Computed values

With GGA-PBE, we obtain for Ni3MnZr2 in P63/mmc a volume of 14.4 Å^3/atom.